- YCdCu (I4mm, no. 107): DFT (LDA) ΔEf -0.19 eV per atom
- VNb5N6 (P-62m): HSEsol electronic DOS in a window of about ±0.4 eV centered on the Fermi energy 0.158 states/eV per atom
- AlB4N5 (I-4m2): DFT (r2SCAN) me* 0.49 mₑ
- Mg3Zn2 (P-3m1): hybrid DFT (HSE06) (remark: doubtful: it includes the strain energy of another functional's geometry) ΔEf -0.02 eV per atom